* HfTiMnRh (space group P4mm): MACE-MPA-0 (machine-learned potential) volume 15.2 A^3/atom
* Mn2CoZn (space group P4mm), +1.5% biaxial strain in the (100) plane: rev-vdW-DF2 magnetic moment per atom 1.67 μB/atom
* CaCu₄Zn₂ (space group I4/mmm): MACE-MPA-0 (machine-learned potential) (remark: without LO-TO splitting) highest optical phonon frequency at Γ 234 1/cm
* γ-GaSe (space group R3m), +0.8% uniaxial strain along [11-20]: rVV10 softest optical mode frequency at q = 0 (negative if unstable) 54.45 1/cm
* MnPtNi4 (space group Cmmm), -1.5% uniaxial strain along [100]: hybrid DFT (HSE06) magnetic moment per atom 1.34 μB/atom
* Cs2NaCdF6 (space group Fm-3m), +3.6% biaxial strain in the (001) plane, other dimensions held: rSCAN D(E) averaged from about 0.2 eV below to about 0.2 eV above EF 0.894 states/eV per atom
* ordered YTe₀.₅Se₁.₅ (space group P-4m2): DFT (PBEsol) C33 144.5 GPa, C44 31.14 GPa, VRH Poisson's ratio 0.319, polycrystalline longitudinal elastic wave velocity vl 4.346 km/s, isotropic aggregate VS 2.241 km/s, Debye characteristic temperature from elastic data 260.4 K
* In₂Au₄SbBi (space group Fmmm): DFT (r2SCAN) (remark: doubtful) D(E) averaged from about 0.2 eV below to about 0.2 eV above EF 0.444 states/eV per atom
* Mo3AlNi2 (space group P3m1): HISS computed bandgap energy 0.00 eV
* IrCuSn₄ (space group P4/mmm): DFT (r2SCAN) resistivity ρ at 300 K 17.9 μΩ·cm
* Sc₅Te (space group P4/mmm): DFT (r2SCAN) E_form -0.41 eV per atom
* Pb₅Si₃ (space group P-43m): DFT (PBEsol) D(E) averaged from about 0.2 eV below to about 0.2 eV above EF 0.173 states/eV per atom, GH 15.07 GPa, isotropic Young's modulus in the Voigt–Reuss–Hill (VRH) scheme 40.28 GPa, C11 57.18 GPa, C12 32.82 GPa, C44 17.38 GPa